Task: estimate the HSE06@PBE result for a (11-20) film of KYF4 (about 8 Å thick (on the ordered crystal's own axes)).
Answer: theoretical smallest direct gap 8.459 eV

Task: estimate the DFT (PBEsol) result for Cs₁₂O₂Br₅Cl₃ [R32, No. 155].
Answer: transverse speed of sound in a polycrystal 1.281 km/s and elastic Debye temperature 124.0 K

Task: estimate the DFT (PBEsol) result for the point defect Va_Si⁰ (site 2 of 2) in NbSi₂C₃ [P3m1, No. 156] (24-atom cell, μ_i = μ_i(pure element)).
Answer: formation energy 5.29 eV

Q: What does DFT (PBEsol) give for the (010) surface of TiTaNbC3 [Imm2] (8.8 Å film)?
A: The work function is 3.75 eV.

Task: estimate the PET-OMat-S (machine-learned potential) result for the point defect W_Nb in Ta₂NbN₃ [P6̄, No. 174] (1 of 6 replaced).
Answer: substitution energy 1.86 eV

Q: What does DFT (PBEsol) give for the point defect Va_Zr⁰ (next to 6 N) in Hf₃Zr₃CN₅ [P2/m, No. 10] (24-atom cell, μ_i = μ_i(pure element))?
A: The formation energy is 3.18 eV.

Task: estimate the hybrid DFT (HSE06) result for a zinc-blende AlN(110) slab (film thickness 4.7 Å).
Answer: electron affinity 3.23 eV
Measurements on AlN (phase not stated) find an electron affinity of 1.9 eV (clean surface, approximate).

Task: estimate the DFT (PBE) result for MgCNi₃ [R3̄m, No. 166] (remark: doubtful).
Answer: density of states within about 0.4 eV of the Fermi level 0.688 states/eV per atom

Q: What does HSE06@PBE give for a tetragonal SrMoO₄(001) slab (film thickness 9.1 Å)?
A: The theoretical smallest direct gap is 5.508 eV.

Q: What does DFT (PBEsol) give for W substituting for Ta in HfTaC2 [R-3m] (25% W)?
A: The density of states within about 0.4 eV of the Fermi level is 0.282 states/eV per atom.

Q: What does PW91 give for a FeSi-type OsSi(001) slab [P2₁3, No. 198] (film thickness 11.9 Å)?
A: The work function is 4.90 eV.

Task: estimate the rev-vdW-DF2 result for a sheet of PbBr₂ [P6₃mc, No. 186] (layer count 2).
Answer: mean distance to the nearest neighbour 3.057 Å, height between the outermost atoms 9.760 Å and mean spacing of the layers 6.367 Å

Q: What does DFT (r2SCAN) give for a neutral Cs vacancy in CsKHCl [P4mm] (32-atom cell)?
A: The net spin moment of the cell is 0.999 μB and the largest spin moment on one atom is 0.068 μB.

Task: estimate the PW91 result for SiO₂ [P6₃22, No. 182].
Answer: theoretical widest gap near the Fermi level 6.191 eV and theoretical gap between filled and empty levels 6.191 eV
Experiment gives SiO2 (amorphous) a band gap of 8.9 eV (approximate).

Task: estimate the DFT (PBE) result for Ga₃AlO₆ [Cm, No. 8].
Answer: mean distance from Ga to its 4 nearest neighbours 1.905 Å

Task: estimate the PW91 result for a CaF2-type PtAl₂(110) slab (film thickness 8.4 Å).
Answer: work function 4.50 eV

Task: estimate the DFT (LDA) result for Ti₂Nb₃N₅ [P6̄m2, No. 187].
Answer: density of states within about 0.4 eV of the Fermi level 0.442 states/eV per atom

Q: What does hybrid DFT (HSE06) give for Au₄BrCl₃ [Imm2, No. 44]?
A: The theoretical band gap is 2.38 eV.

Task: estimate the DFT (LDA) result for a NaZnSb(100) slab [P4/nmm, No. 129] (film thickness 11.0 Å).
Answer: electron affinity 3.46 eV

Task: estimate the EAM (force field) result for a WMo₂(001) slab [Fmmm, No. 69] (film thickness 6.7 Å).
Answer: surface energy 2.06 J/m2

Task: estimate the DFT (PBEsol) result for a HfZrO₄(100) slab [Cmmm, No. 65] (film thickness 6.8 Å).
Answer: surface energy 0.87 J/m2

Task: estimate the DFT (PBE) result for a sheet of SnPtSe3S.
Answer: ionization potential 5.41 eV

Task: estimate the DFT (PBE) result for the point defect C_N (site 4 of 4) in WMoN₂ [P3m1, No. 156] (1 of 16 replaced).
Answer: substitution energy 0.62 eV

Q: What does DFT (PBE) give for the point defect As_Mn⁰ in SrMn₂As₂ [P3̄m1, No. 164] (-1.6% biaxial strain in the (0001) plane of the ordered structure, 30-atom supercell, referenced to the pure elements)?
A: The formation energy is 1.30 eV.